Computed values

Crystal	Symmetry	System	Functional	(0/−) CTL above the VBM [eV]	(0/−) CTL below the CBM [eV]	(−/2−) CTL above the VBM [eV]	(−/2−) CTL below the CBM [eV]
Ba$_{2}$Ca(BO$_{3}$)$_{2}$	C2/m, no. 12	barium on the calcium site	DD-RSH-CAM	6.93	0.88	7.49	0.32